Computed values

[r2SCAN-D4//ωB97X-D3(BJ)] gas-phase dissociative ionization e⁻ + TeMe(NEt2) → Te(NEt2)⁺ + CH3 + 2 e⁻ (remark: not checked against measurements; a ground state's spin is unsure): minimum energy thermochemically required for the reaction at 0 K = 9.01 eV
[B2GP-PLYP-D3(BJ)//ωB97X-D3(BJ)] the gas-phase ion-pair formation e⁻ + IrCp(CO)(thf) → IrCp(thf)⁻ (as loosely held pieces) + CO⁺ + e⁻, thf: tetrahydrofuran (remark: not checked against measurements; a ground state's spin is unsure): minimum energy thermochemically required for the reaction at 0 K = 17.03 eV
[B2GP-PLYP-D3(BJ)//ωB97X-D3(BJ)] gas-phase dissociative ionization e⁻ + Co(CO)2(NO)(py) → Co(CO)(NO)(py) + CO⁺ + 2 e⁻, py: pyridine (remark: not checked against measurements): minimum energy thermochemically required for the reaction at 0 K = 15.87 eV
[B2GP-PLYP-D3(BJ)//ωB97X-D3(BJ)] gas-phase dissociative electron attachment e⁻ + BCpMe2 → BCpMe⁻ + CH3 (remark: not checked against measurements): minimum energy thermochemically required for the reaction at 0 K = 3.03 eV